{"formula": "tetragonal Ba₂AuInO₄", "sg": "P4/mmm", "case": "neutral Ba vacancy, cell size N_atoms = 32", "xc": "LDA", "remark": "doubtful: the moment doesn't fit the electron count, so bands are partly filled on this k-mesh", "net spin moment of the cell [μB]": 1.778, "largest spin moment on one atom [μB]": 0.128}